First-principles data

[r²SCAN on r²SCAN+rVV10 geometries] β-Si3N4(0001) with 6.0 NH2 and 6.0 NH per nm², surface N atom (bonded to 2 H and N; 0.6 Å below the adsorbate-free surface's top heavy atom) beside reacted XeF2 (split into Xe (with no bond to the surface), F (with no bond to the surface) and F (on Si)), coverage 0.67 per nm² (remark: other products may be lower): N Bader charge (ground state) = -0.86 e, Q_Bader of N (final state, incl. core-hole charge) = -0.99 e